When Si-Si oxidation in Si(SiH₃)F₂-SiH₃ (Si cluster model) by aqueous H₂O₂ + HCl (3 extra explicit H2O, preassociated etchant at 1 mol/L, multistep oxidation) is calculated with ωB97M-V/SMD//B3LYP-D4 (remark: this method missed its lab check), the Δ‡G at 25 °C (greatest increase from the reactants or any preceding local minimum) is 77.0 kJ mol⁻¹ and the log10 of the Eyring rate constant per bond (s⁻¹) at 25 °C and 1 M preassociated etchant is -0.7.
We ran r2SCAN + Kubo-Greenwood on PBEsol geometries on antisite disorder in CuAl2 (I4/mcm) (long-range order parameter 0.89, where 1 is ordered and 0 random, atoms at rest, averaged over directions) (remark: not checked against measurements) and found that its electrical resistivity in the T → 0 limit is 8.0 micro-ohm cm.